Computed values

compound; space group; case; functional; result
Cs6Te2S; I4/mmm; -; HSE06; calculated min. direct gap 2.77 eV
tetragonal W4TiSiB2; I4/mcm; (310) slab; r2SCAN; work function 4.41 eV
tetragonal NbNiAg3O5; P4mm; -; r2SCAN+U; E_form -1.16 eV atom⁻¹
Mn9Si7N16; P-4; double counting: fixed, bands: r2scan, kelvin: 600; r2SCAN+DMFT at 600 K with a fixed double counting, paramagnetic; "DMFT-calculated electronic gap of the paramagnet 0.0 eV; maximum single-axis long-lived local moment of the paramagnetic phase from DMFT 4.51 Bohr magnetons; largest equal-time local moment ⟨m_z²⟩^(1/2) from dynamical mean-field theory (DMFT) 4.56 Bohr magnetons"
trigonal Zr3O2N2I2; P-3m1; -; r2SCAN+rVV10; E_form -2.32 eV atom⁻¹
hexagonal NiCo; P-6m2; -; PBEsol; V/N 10.4 Å3/atom
orthorhombic Ag3ScSb2; Amm2; -; r2SCAN+rVV10; V/N 21.7 Å3/atom
rhombohedral MnVH4; R-3m; -; r2SCAN; "largest local moment 3.22 Bohr magnetons; μ_0M 0.00 T; magnitude of the spin polarisation P at the Fermi energy 0.00 %; energetic preference for ferromagnetism over the lowest-lying alternative ordering -107.3 meV per magnetic atom"